Computed values

baddeleyite (ZrO2), substitutional Ca impurity at the Zr site next to a substitutional Ta impurity at the Zr site, charge 0, spin 1/2, about C1 symmetry, nucleus: Zr with 7 O at 2.04 to 2.27 Å, 2.13 Å from the atom with the most spin by DD-PBE0 on HSE06 geometries (remark: this charge is never the stable one) => e²qQ/h (⁹¹Zr) -12.1 MHz, integrated spin magnetization in the atom's Voronoi volume -0.015 electrons
ZrHfO4 in Pc, substitutional N impurity at the O site next to a substitutional W impurity at the Hf site, polar orthorhombic phase, Hf and Zr in alternate (001) planes, charge -1, spin 1, on the O site with 2 Hf and 2 Zr at a mean 2.19 Å, about C1 symmetry, nucleus: Zr with 7 O at 2.04 to 2.25 Å, 3.44 Å from the atom with the most spin by PBEsol on HSE06 geometries (remark: not checked against measurements) => e²qQ/h (⁹¹Zr) 18.6 MHz